With r2SCAN+rVV10 on r2SCAN geometries, we obtain for an Ru atom dissolved interstitially in amorphous SrTiO3 (charge 0, mean over cells) (remark: not checked against measurements; a learned potential made the glass; a lower path may be missing) an Em for migration 10 Å away from the lowest-energy site of 2.87 eV.
Calculations on an Ca atom dissolved interstitially in amorphous In2O3 (charge +2, mean over cells) with DD-PBE0 on r2SCAN geometries (remark: not checked against measurements; a learned potential made the glass) yield an Em for migration 10 Å away from the lowest-energy site of 2.73 eV.
Calculations on an Ru atom dissolved interstitially in amorphous La2Hf2O7 (charge 0, mean over cells) with r2SCAN+rVV10 on r2SCAN geometries (remark: not checked against measurements; a learned potential made the glass) yield an Em for migration 10 Å away from the lowest-energy site of 2.48 eV.
With HSE06 on r2SCAN geometries, we obtain for an extra Mn atom in amorphous HfSiO4 (charge +2, mean over cells) (remark: not checked against measurements; a learned potential made the glass) an Em for migration 10 Å away from the lowest-energy site of 1.70 eV.
Calculations on an Tl atom dissolved interstitially in amorphous Al2O3 (charge +1, mean over cells) with r2SCAN+rVV10 on r2SCAN geometries (remark: not checked against measurements; a learned potential made the glass; a lower path may be missing; the glass settles at the lowest site, which raises the barrier) yield an Em for migration 10 Å away from the lowest-energy site of 4.84 eV.
With DD-PBE0 on r2SCAN geometries, we obtain for one Ni interstitial in organosilicate glass (SiCOH) with one CH3 per Si (charge 0, mean over cells) (remark: not checked against measurements; the glass is a bond-switching model; an electronic state is unsure) an Em for migration 10 Å away from the lowest-energy site of 1.35 eV.
Calculations on an added Rh atom in a-SiN:H (H content 20 at.%) (charge 0, mean over cells) with HSE06 on r2SCAN geometries (remark: not checked against measurements; the glass is a bond-switching model; a lower path may be missing; the guest binds to a flaw of the glass in some cells) yield an Em for migration 10 Å away from the lowest-energy site of 2.08 eV.
Calculations on an Co atom dissolved interstitially in amorphous Al2SiO5 (charge +2, mean over cells) with PBEsol on r2SCAN geometries (remark: not checked against measurements; a learned potential made the glass) yield an Em for migration 10 Å away from the lowest-energy site of 2.19 eV.
With DD-PBE0 on r2SCAN geometries, we obtain for an interstitial Ni atom in low-density a-SiO2 (charge +1, mean over cells) (remark: not checked against measurements; the glass is a bond-switching model) an Em for migration 10 Å away from the lowest-energy site of 0.80 eV.
Calculations on an extra Ag atom in amorphous SiOCN with 11% H (charge 0, mean over cells) with PBEsol on r2SCAN geometries (remark: not checked against measurements; the glass is a bond-switching model) yield an Em for migration 10 Å away from the lowest-energy site of 0.93 eV.
With r²SCAN, we obtain for an Co atom dissolved interstitially in amorphous Nb2O5 (charge 0, mean over cells) (remark: not checked against measurements; a learned potential made the glass; charge or spin leaves the guest in some cells; an electronic state is unsure) an Em for migration 10 Å away from the lowest-energy site of 1.01 eV.
Calculations on an Zn atom dissolved interstitially in amorphous SnO2 (charge +2, mean over cells) with r²SCAN (remark: not checked against measurements; a learned potential made the glass; may be too low, as a lower state was found) yield an Em for migration 10 Å away from the lowest-energy site of 2.55 eV.